ωB97M-V//ωB97X-D3(BJ) gives gaseous Mo(NCMe)2 (name: bis(acetonitrile)molybdenum) a Mo 5s share of the orbital emptied by vertical ionization of 67 %, a Mo 4d share of the orbital emptied by vertical ionization of 30 % and a root-mean-square radius of the orbital emptied by vertical ionization of 2.2 Å.
ωB97M-V//ωB97X-D3(BJ) gives gaseous Mo(acac) (name: (acetylacetonato)molybdenum) (remark: a ground state's spin is unsure) a Mo 5s share of the orbital emptied by vertical ionization of 48 %, a Mo 4d share of the orbital emptied by vertical ionization of 29 %, a O 2p share of the orbital emptied by vertical ionization of 8 %, a share of the orbital emptied by vertical ionization that lies outside the free atoms' occupied shells of 11 % and a root-mean-square radius of the orbital emptied by vertical ionization of 1.9 Å.
ωB97M-V//ωB97X-D3(BJ) gives gaseous MoO(OEt) (name: ethoxooxomolybdenum) a Mo 5s share of the orbital emptied by vertical ionization of 49 %, a Mo 4d share of the orbital emptied by vertical ionization of 29 %, a O 2p share of the orbital emptied by vertical ionization of 15 %, a share of the orbital emptied by vertical ionization that lies outside the free atoms' occupied shells of 7 % and a root-mean-square radius of the orbital emptied by vertical ionization of 1.7 Å.
ωB97M-V//ωB97X-D3(BJ) gives gaseous Mo(NtBu)(NH2) (name: amido(tert-butylimido)molybdenum) a Mo 5s share of the orbital emptied by vertical ionization of 47 %, a Mo 4d share of the orbital emptied by vertical ionization of 41 %, a N 2p share of the orbital emptied by vertical ionization of 6 % and a root-mean-square radius of the orbital emptied by vertical ionization of 1.7 Å.